Simulation summary

When the (100) surface of HfTi5N6 in C2/m (9.0 Å film) is calculated with LDA, the specific surface energy is 3.17 J/m2.